Task: estimate the HSE06 on r²SCAN geometries result for an In atom (neighbours O at 2.04, 2.11, 2.18 and 2.28 Å; H at 1.84 Å; nearest metal Zn at 3.28 Å; 1.84 Å from the defect) at an O vacancy holding one H (charge +1; as H on metal; the missing O was bonded to 2 In, 1 Ga and 1 Zn; nearest metals In at 2.0 Å, In at 2.2 Å, Zn at 2.5 Å, Ga at 2.8 Å and Zn at 3.6 Å) in amorphous In-Ga-Zn oxide (In:Ga:Zn = 5:1:3) (remark: such values missed their lab check, which had only other elements; a learned potential made the glass; the structure isn't a minimum in HSE06).
Answer: quadrupole coupling constant C_Q of ¹¹⁵In -216 MHz and asymmetry ηQ of the quadrupole coupling tensor 0.50

Task: estimate the rev-vdW-DF2 result for CCHCHCHCCH2CH2CO adsorbed on Rh(111).
Answer: nearest-neighbour C_ads–Rh_surf distance 1.93 angstrom, nearest-neighbour O_ads–Rh_surf distance 2.17 angstrom, longest C-C bond length in the adsorbate 1.53 angstrom and intra-adsorbate C–O bond length 1.25 angstrom

Task: estimate the r²SCAN with HSE06 band edges result for the point defect P_i in sinoite (Si2ON2) (atoms exchanged with reservoirs of the pure elements) (remark: a lower state may be missing; not checked against measurements).
Answer: formation energy for EF in the middle of the band gap 4.89 eV and stable charge state q at midgap EF 0.00 e

Task: estimate the DFT (r2SCAN) result for fluorine incorporated in place of oxygen in an amorphous oxide of In, Ga and Zn in the atomic ratio 10:1:1 (O site originally coordinated by three In atoms at 2.01, 2.12 and 2.14 Å) (remark: a learned potential made the glass; not checked against measurements; one site in one model).
Answer: reaction energy for filling the oxygen vacancy with ½F2 (charge state 0 → +1, Fermi level at the CBM, negative if favorable) -4.41 eV and reaction energy for filling the oxygen vacancy with ½F2 (charge state +2 → +1, Fermi level at the CBM, negative if favorable) -4.30 eV

Task: estimate the DFT (r2SCAN) result for Ce-alloyed polar Pca2₁ ZrO2 with Ce on 6.25% of cation sites ((111)-oriented film at 0% biaxial strain, single Zr30Ce2O64 special quasirandom structure) (remark: not checked against measurements).
Answer: εr^S (static, mean) 27.3, static dielectric constant normal to the film at fixed strain 27.5, one third of the trace of the optical dielectric tensor 5.16, long-axis (a) static dielectric constant, strain-clamped 22.9, static dielectric constant along b at fixed strain 29.3 and κ along the polar axis c (static, fixed strain) 29.7

Task: estimate the CCSD(T)//ωB97X-D3(BJ) result for fragmentation of a free PbS molecule into Pb⁺ + S⁻ by inelastic electron scattering (remark: not checked against measurements).
Answer: thermochemical onset at 0 K 8.77 eV

Q: What does hybrid DFT (HSE06) give for orthorhombic Pca2_1 Hf0.5Zr0.5O2 with Y and Ge on 6.25% and 3.12% of the cation sites and compensating V_O on 1.56% of the O sites (stress-free, one Zr15Hf14Y2GeO63 SQS, monodomain, 1 = long axis, 3 = polarization direction with fluorite as the nonpolar reference) (remark: not checked against measurements)?
A: The stiffness tensor element c44 is 77 GPa, the stiffness tensor element c55 is 67 GPa and the stiffness tensor element c66 is 106 GPa.

Q: What does hybrid DFT (HSE06) give for near-interface oxygen vacancy in a-Al2O3/a-SiO2 (3.1 Å from interface 1 in a-SiO2, coordinated by 2 Si, EF at the a-Al2O3 VBM, chemical potential referenced to O2 molecules) (remark: one site in one model; includes a wider rearrangement of the stack; not checked against measurements)?
A: The formation energy of the defect with charge q = +2 is 1.32 eV and the formation energy of the defect with charge q = +1 is 4.00 eV.

Task: estimate the r²SCAN on HSE06 geometries result for C_i–Sn_Si in Si-I (charge +1, spin 1/2, about Cs symmetry, nucleus: Si with 1 C at 1.82 Å and 3 Si at 2.34 to 2.40 Å, 1.82 Å from the atom with the most spin) (remark: sensitive to the k-mesh).
Answer: net spin within the atom's Voronoi cell 0.012 electrons

Task: estimate the r²SCAN ΔSCF on r²SCAN+rVV10 geometries result for a C atom (bonded to 3 H and Ga; C-Ga 1.99 Å; one of 2 alike) of intact adsorbed GaMe3 on hydroxyl-covered monoclinic HfO2(-111) with OH densities of 2.3 nm⁻² (terminal) and 2.3 nm⁻² (bridging) (adsorbed at a surface density of 0.76 × 10¹⁴ per cm²) (remark: its lab check passed, but had no case like this).
Answer: EB(C 1s) (adsorbate-free surface E_vac = 0, calibrated to one experimental line) 288.34 eV

Task: estimate the HSE06 on r²SCAN geometries result for an In atom (bonded to 6 O at 2.19 to 2.42 Å) in a-InGaZnO (In:Ga:Zn = 5:1:6) (undefected host, quenched structure no. 3) (remark: such values missed their lab check, which had only other elements; a learned potential made the glass).
Answer: quadrupole coupling constant C_Q of ¹¹⁵In 114 MHz

Q: What does ωB97M-V/C-PCM//B3LYP-D4 with no outer waters give for the aqueous equilibrium [In(H2O)6]³⁺ + H2P2O7²⁻ ⇌ [In(H2P2O7)(H2O)5]⁺ + H2O (ligand, in any protonation state: pyrophosphate) (remark: the same calculation in ωB97M-V/SMD missed its lab check)?
A: The common logarithm of the equilibrium binding constant at 25 °C is 27.3.